HBr adsorbed on the Mo/N-terminated (001) surface of β-Mo<sub>2</sub>N / rev-vdW-DF2 (remark: this method missed its lab check; some starts fell apart, so it may be short-lived) / adsorption energy E<sub>ads</sub> (negative = bound) -0.55 eV
amorphous InGaZnO4 of low density (4.75 g/cm³), O atom (bonded to 1 In, 1 Ga and 2 Zn; 3.91 Å from the defect) at an O vacancy (charge +2; the missing O was bonded to 1 In, 1 Ga and 1 Zn; nearest metals Ga at 2.1 Å, In at 2.5 Å, Zn at 2.5 Å, In at 3.3 Å and Ga at 3.4 Å) / LAK on r2SCAN geometries (remark: such values missed their lab check; a learned potential made the glass) / ¹⁷O quadrupolar coupling constant C_Q -1.32 MHz
amorphous SiO_x (x = 1.75) in a supercell of composition Si<sub>40</sub>O<sub>70</sub>, reaction Si-Si + HF → Si-F + H-Si of one molecule with one Si-Si bond, at one 2.32 Å bond picked as typical, with the attacked Si bonded to 3 O and 1 Si, and the leaving Si to 2 O and 2 Si at angles of 106°, 106° and 117° to the bond / rev-vdW-DF2 on r2SCAN+rVV10 geometries (remark: barely checked against measurements; the glass is a bond-switching model; other bonds change too; probably about 0.2 eV too low, to judge by coupled cluster on molecules) / reaction barrier measured from the free molecule and the empty glass 1.86 eV / activation barrier ΔE‡ referenced to the molecule's most stable precursor state at the bond 1.76 eV
gas-phase ion-pair dissociation e⁻ + HfOBr → HfO⁺ + Br⁻ + e⁻ / PBE0-D3(BJ)//ωB97X-D3(BJ) (remark: not checked against measurements) / thermochemical threshold E<sub>th</sub>(0 K) 8.24 eV
F on O's site in amorphous In-Ga-Zn oxide (In:Ga:Zn = 2:1:2), charge -1, as a fluoride ion, with two electrons trapped near it, with F bonded to Zn at 1.91 Å, In at 2.29 Å, In at 2.29 Å / r²SCAN (remark: a learned potential made the glass; in a larger cell the conduction band may take its electrons) / wavenumber of the highest harmonic normal mode of the defect in a frozen host 420 cm-1 / net charge on that F (Bader partitioning) -0.80 e
hydroxylated (101) surface of α-cristobalite SiO<sub>2</sub>, 4.9 OH nm⁻², all single silanols, reaction O-HfCl3* + OH → O-HfCl2(OH)* + Cl (ligand's substitution by a radical; following O-H* + HfCl4 → O-HfCl3* + HCl; the grafted Hf is bonded to one O and one OH of the surface), 1.63 nm² cell / r2SCAN+rVV10 (remark: the saddle may be that of another motion) / Bader charge of the reacting Hf atom at the transition state 2.61 e / Bader charge of the reacting Cl atom at the transition state -0.12 e / Bader charge of the reacting O atom at the transition state -1.24 e
bare (0001) face of ruthenium, reaction Hf(NMe2)4 → C8H23HfN4* + H* (by C-H scission; Hf(NMe2)4 = tetrakis(dimethylamido)hafnium) at a full inhibitor layer of thiophene (bound by thiophene → C4H4S*; 2.5 per nm²), 1.57 nm² cell / r2SCAN+rVV10 (remark: not checked against measurements) / E<sub>TS</sub> − E(separated reactants) -0.55 eV / activation barrier from the adsorbed state 0.48 eV / TS energy on the inhibited surface relative to that on the uninhibited surface, each at its best site 3.02 eV / ΔE<sub>rxn</sub> (separated reactants → adsorbed products) -0.74 eV
the aqueous cleavage of the Ga-P bond of Ga(OH)2(H2O)-PH2 (a cluster model of GaP) by OH⁻, no further explicit waters, etchant at 1 mol/L, hydrolysis / DLPNO-CCSD(T)/CBS//B3LYP-D4 plus ωB97M-V/SMD solvation (remark: this method missed its lab check; the change with temperature is unreliable; the metal has fewer neighbors than in many solids, so may react far more easily than its film; the metal may hold too few waters; with so few waters the separated reactants lie too high, so the etchant seems too reactive; ωB97M-V's barriers on metals are below measured ones) / log10(k<sub>Eyring</sub>/s⁻¹) per bond at 80 °C with 1 mol/L etchant -1.9